Calculated properties

According to r2SCAN+rVV10, Rb6I5Br (C2/m) has a hole effective mass along [010] of 3.0 m0, a hole effective mass m_h* at 4° from [100] of 3.0 m0 and a hole eff. mass (4° from ab-plane normal) of 3.2 m0.